Computed values

Formula	System	Method	Remark	Isotropic ¹¹⁵In hyperfine coupling [MHz]	Principal ¹¹⁵In hyperfine value (smallest in size) [MHz]	Principal ¹¹⁵In hyperfine value (middle in size) [MHz]	Principal ¹¹⁵In hyperfine value (largest in size) [MHz]
non-crystalline InGaZnO4 formed by cooling at 3 kelvin per picosecond	In atom (neighbours O at 2.10, 2.11, 2.19, 2.26, 2.32 and 2.51 Å; nearest metal Ga at 3.22 Å; 4.41 Å from the defect) at interstitial H (charge 0; as H on metal; nearest metals Zn at 1.7 Å, Zn at 1.8 Å, Ga at 2.9 Å, Zn at 3.4 Å and Zn at 3.5 Å)	r2SCAN	a learned potential made the glass; this method's Ga and In couplings were 30 to 70% too small in two measured radicals; the isotropic part lacks core polarization; this form is never the stable one in HSE06	-75.7	-71.4	-77.2	-78.5
amorphous 10:1:1 indium-gallium-zinc oxide	In atom (neighbours O at 2.05, 2.15, 2.17, 2.17 and 2.25 Å; nearest metal Ga at 3.09 Å; 4.56 Å from the defect) at an O vacancy (charge +1; the missing O was bonded to 2 In and 1 Ga; nearest metals Ga at 2.0 Å, In at 2.3 Å, In at 2.7 Å, Zn at 3.6 Å and Ga at 3.8 Å)	r2SCAN	not checked against measurements; a learned potential made the glass; this method's Ga and In couplings were 30 to 70% too small in two measured radicals; the isotropic part lacks core polarization; this form is never the stable one in HSE06	190	188	188	194
a-InGaO (In:Ga = 1:2)	In atom (neighbours O at 2.11, 2.15, 2.21, 2.23, 2.24 and 2.26 Å; nearest metal Ga at 2.96 Å; 4.46 Å from the defect) at an O vacancy holding two H (charge +1; as H2; the missing O was bonded to 4 Ga; nearest metals Ga at 1.9 Å, Ga at 2.2 Å, Ga at 2.3 Å, Ga at 2.3 Å and Ga at 3.3 Å)	HSE06 on r2SCAN geometries	not checked against measurements; a learned potential made the glass; this method's Ga and In couplings were 30 to 70% too small in two measured radicals; the isotropic part lacks core polarization; this form is never the stable one in HSE06	29.2	27.5	27.7	32.4
amorphous In-Zn oxide (In:Zn = 2:1)	In atom (neighbours O at 2.07, 2.09, 2.18 and 2.26 Å; H at 2.33 Å; nearest metal Zn at 2.84 Å; 1.97 Å from the defect) at an O vacancy holding one H (charge 0; as H on metal; the missing O was bonded to 2 In and 1 Zn; nearest metals In at 2.0 Å, In at 2.0 Å, Zn at 3.0 Å, Zn at 3.3 Å and In at 3.7 Å)	LAK on r2SCAN geometries	not checked against measurements; a learned potential made the glass; it may ionize in a larger cell; the isotropic part lacks core polarization; this form is never the stable one in HSE06	278	262	263	310